Calculated properties

According to PET-OMat-S (machine-learned potential), Mg4Hf4Sb3As (Amm2) has a transverse speed of sound in a polycrystal of 2.007 km/s and an elastic Debye temperature of 236.2 K.

At the DFT (PBEsol) level, a neutral Zn monovacancy (6-fold site) in Al2Zn13 (R-3m) (30-atom host supercell, Al-rich regime) shows a formation energy of 0.72 eV.

According to hybrid DFT (HSE06), a Br dopant on an I site (site 2 of 2) in BiInRb2I6 (R3) (on 1 of 24 sublattice sites) has a substitution energy of -0.39 eV.

At the v2-sregTM level, a (110) film of Ta2S3 (about 11 Å thick) shows a work function of 3.51 eV.

According to rev-vdW-DF2, the (110) face of ordered SrMg0.5Zn0.5 (P4/mmm) (film 5.5 angstroms in thickness) (remark: doubtful: it includes the strain energy of another functional's geometry) has a surface energy of 0.54 J/m2.

According to hybrid DFT (HSE06), the (110) surface of SrRhZn (Pnma) (7.7 Å film) has a density of states within about 0.2 eV of the Fermi level of 0.406 states/eV per atom.

According to SOGGA, the (110) face of SnCd4S5 (I4/mmm) (film 10.9 angstroms in thickness) (remark: doubtful: it includes the strain energy of another functional's geometry) has a surface energy of 0.35 J/m2.

According to hybrid DFT (HSE06), the (11-20) face of TiLi2N2 (P-3m1) (film 6.1 angstroms in thickness) has a computed band gap of 2.74 eV.

According to DFT (r2SCAN), Ag3Pt2 (R-3m) has a lattice constant a of 2.807 Å and a lattice constant c of 35.56 Å.

According to hybrid DFT (HSE06), the (100) face of copper(II) tantalate (Imm2) (film 8.5 angstroms in thickness) has a surface energy of 0.98 J/m2.

At the hybrid DFT (HSE06) level, Al substituting for Mo (site 1 of 3) in Mo3VS3Se5 (P3m1) (1 in 9) (remark: doubtful: it includes the strain energy of another functional's geometry) shows a substitution energy of 3.01 eV.

According to DFT (r2SCAN), MnCuPt8Pd6 (Cmmm) has a density of states within about 0.4 eV of the Fermi level of 1.064 states/eV per atom, a spin polarisation near the Fermi level of 2.24 % and a largest spin moment on one atom of 4.009 μB.

According to WC, the (100) face of HfGeSe (P4/nmm) (film 14.7 angstroms in thickness) has a work function of 4.40 eV.

According to DFT (PBEsol), In substituting for Ga (4-fold site) in Ca2Ag4ZnGa3 (C222) (1 in 9) has a substitution energy of 0.06 eV.

At the DFT (LDA) level, a neutral Ca vacancy in Ca2NI (P63/mmc) (32-atom cell) shows a net spin moment of the cell of 0.000 μB and a largest spin moment on one atom of 0.000 μB.

According to hybrid DFT (HSE06), a neutral Mn-on-Zr antisite defect in ZrV2MnO6 (R3) (cell size N_atoms = 40) has a computed gap between filled and empty levels of 0.581 eV, a net spin moment of the cell of 1 μB and a largest spin moment on one atom of 4.359 μB.